Computed values

1. interstitial hydrogen near the interface between amorphous HfO2 and the underlying amorphous In2O3, 6.8 Å deep in the amorphous In2O3 measured from interface #2, number of bonds: 1 to O for charge +1 e, 2 to In for charge -1 e: DFT-r2SCAN (remark: one site in one model; one charge is only metastable; its depth differs with its charge; the same calculation in HSE06 missed its lab check) trap energy ET − EV for the +1/-1 transition, with respect to the a-In2O3 valence band 3.06 eV
2. amorphous Ga2O3 (a-Ga2O3), Ga atom (neighbours O at 1.79, 1.85, 1.90 and 1.93 Å; nearest metal Ga at 2.71 Å; 3.42 Å from the defect) at an O vacancy (charge +2; the missing O was bonded to 3 Ga; nearest metals Ga at 1.8 Å, Ga at 2.2 Å, Ga at 2.4 Å, Ga at 2.4 Å and Ga at 3.2 Å): LAK on r2SCAN geometries (remark: such values missed their lab check; a learned potential made the glass; includes a lasting rearrangement of the glass) NQCC C_Q for Ga-71 24.7 MHz, EFG tensor asymmetry 0.64
3. methylated amorphous SiO2 with 2.8 Si-CH3/nm² and 1.4 OH/nm² (model of SiOCH), reaction O-H* + SiMe3(OMe) → O-SiMe3* + MeOH (SiMe3(OMe) = methoxytrimethylsilane), 10 Pa gas pressure, 1.45 nm² cell: transition-state theory on optB88-vdW//r2SCAN+rVV10 (remark: r2SCAN+rVV10 missed its lab check on sticking probabilities; one patch of a glass that a learned potential made; the slab may have a lower form) Arrhenius activation energy for reaction from the adsorbed state (250 °C) 1.40 eV, log10 of the rate constant from the adsorbed state in s⁻¹ at 250 °C -1.7, log10 of the reverse rate constant in s⁻¹ at 250 °C -2.0, log10 of the reaction probability per surface collision at 250 °C -10.5
4. wurtzite AlN in P63mc, interstitial N, charge -2, spin 1/2, about Cs symmetry, nucleus: N with 4 Al at 1.88 to 1.91 Å, 5.12 Å from the atom with the most spin: DFT-HSE06 (remark: this charge is never the stable one) isotropic part of the nitrogen-14 hyperfine tensor 4.81 MHz, dipolar hyperfine coupling T of ¹⁴N (A∥ = A_iso + 2T) 0.91 MHz, ¹⁴N quadrupole coupling constant e²qQ/h -0.26 MHz, asymmetry parameter of the electric-field-gradient (EFG) tensor 0.56, integrated spin magnetization in the atom's Voronoi volume 0.018 electrons, s-orbital spin population in the atom's PAW sphere 0.002 electrons
5. Si0.25Ge0.75(001) slab with 2×1 reconstruction and H passivation of the remaining surface sites, band of the Si-Ge stretch of GeH3 bonded to Si (mixed with the motion of the slab's own bonds; 2 modes per cell) at the reacting site after the step Ge2H6(g) → GeH3* + GeH3* (at the two atoms of one dimer (bare Si and bare Si)), 2.5 nm² surface cell: DFT-PBEsol (remark: not checked against measurements; the product may have lower forms; rough, from few k-points) in-plane IR intensity per cell (x + y) 9.9 km/mol
6. Ge(110) surface with each topmost Ge atom bonded to one H atom, etch step (*Ge)(*GeH)2GeH + H2(g) → (*Ge)(*GeH)GeH2 + *GeH2 (H2 breaking the Ge-Ge chain bond), cell area 1.36 nm²: r2SCAN+rVV10 (remark: its k-points omit Γ, so the gap may be too wide) highest occupied level of the slab relative to the vacuum level before reaction -4.97 eV, E_LUMO (slab, before reaction, vs. vacuum) -2.84 eV
7. low-density a-InGaZnO4 (ρ = 5.53 g/cm³), Ga atom (bonded to 4 O; 3.51 Å from the defect) at interstitial H (charge -1; as a hydroxyl; nearest metals Zn at 2.4 Å, Ga at 2.5 Å, In at 2.5 Å, In at 2.8 Å and Ga at 3.2 Å): DFT-r2SCAN (remark: such values missed their lab check; a learned potential made the glass; metals trap two of the electrons, and in HSE06 such forms are almost never as stable as charge +1; includes a lasting rearrangement of the glass) NQCC C_Q for Ga-71 -10.9 MHz, EFG tensor asymmetry 0.52
8. elementary step CH2C(C)CH* + * → CH2C(C)C* + H* on Ru(10-15): RPBE//rev-vdW-DF2 (remark: not checked against measurements) surface reaction energy ΔE, each adsorbate in its own cell 0.01 eV
9. B at the Σ5 (210)[001] symmetric tilt grain boundary in fcc Ir, interstitial, 6.05 solute atoms per nm²: LAK + Landauer transport (remark: the same calculation in r2SCAN missed its lab check on pure metals' clean boundaries; the solute changed the boundary's structure; may not be converged) solute contribution to the specific grain boundary resistance 0.529 fΩ m², area-normalized resistance 1.01 fΩ m², mean electron reflectance 67.2 %, ballistic Landauer conductance per unit area 0.6631 ×10¹⁵ S/m²
10. cubic yttrium sesquioxide in Ia-3, nitrogen substituting for oxygen, charge +2, spin 1/2, about C1 symmetry, nucleus: O with 1 N at 1.38 Å and 3 Y at 2.27 to 2.57 Å, 1.38 Å from the atom with the most spin: r2SCAN on HSE06 geometries quadrupolar coupling constant χ of oxygen-17 -10.9 MHz, integrated spin magnetization in the atom's Voronoi volume 0.236 electrons
11. O vacancy with added 2 F near the interface of amorphous HfO2 on monolayer WSe2, 2.0 Å deep in a-HfO2, measured from interface 1: r2SCAN+rVV10 (remark: one site in one model; shallow levels aren't counted) stable charge state across the band gap of monolayer WSe2 0.00 e
12. isolated neutral Rh–Cs atom pair, lowest potential curve found, separated-atom asymptote set to zero: scalar-relativistic ωB97M-V (remark: not checked against measurements) E_int at R = 1.4 Å 42.18 eV, E_int at R = 1.5 Å 25.78 eV, E_int at R = 1.6 Å 15.20 eV, E_int at R = 1.8 Å 4.012 eV, E_int at R = 2 Å -0.298 eV, E_int at R = 2.2 Å -1.598 eV